Computed values

Task: estimate the r²SCAN+rVV10 result for Pb substituting for Fe in CoCrFeO4 (space group Imma) (1 in 4) (remark: not the ground state).
Answer: mean density of states in a window of roughly ±0.4 eV centred on E_F 0.220 states/eV per atom, spin polarization around the Fermi energy -31.91 %, total magnetization of the cell 38.11 μ_B and maximum site-projected spin moment 3.868 μ_B

Task: estimate the DFT-r2SCAN result for a neutral Zr vacancy in ScAgZrSe4 (space group Imma) (28-atom cell).
Answer: mean radial shift ⟨Δr⟩ of the defect's first neighbours (negative if inward) 0.019 Å and maximum host-atom displacement 0.229 Å

Q: What does DFT-r2SCAN give for a neutral magnesium vacancy (VMg) in Ga2 Mg1 N4 Sn1 (space group Pm) (32-atom supercell, elemental reference states)?
A: The defect formation energy is 6.73 eV.

Q: What does DFT-r2SCAN give for a (110) slab of Ga1 Ni1 V1 (space group I4mm) (7.5 Å thick film)?
A: The vacuum work function is 4.50 eV.

Q: What does DFT-HSE06 give for a (100) slab of In2 O5 Sr2 (space group C2/m) (14.4 Å thick film)?
A: The calculated direct gap E_g,dir is 3.215 eV.

Task: estimate the DFT (LDA) result for Cd1 O1 (space group P63/mmc).
Answer: mean density of states in a window of roughly ±0.2 eV centred on E_F 0.138 states/eV per atom and Fermi velocity averaged over the Fermi surface 1.737 10⁵ m/s

Q: What does PBEsol+DMFT give for Co3 Fe1 Ge1 (space group Cmcm)?
A: The largest local d moment surviving at long times in the paramagnet is 2.520 μ_B and the max. instantaneous d moment is 2.734 μ_B.

Q: What does BEEF-vdW give for bismuth at the manganese position (BiMn) in full-Heusler MnCo2Al (1 out of 8)?
A: The mean density of states in a window of roughly ±0.4 eV centred on E_F is 0.623 states/eV per atom, the spin polarization around the Fermi energy is 54.63 %, the total magnetization of the cell is 30.16 μ_B and the maximum site-projected spin moment is 2.810 μ_B.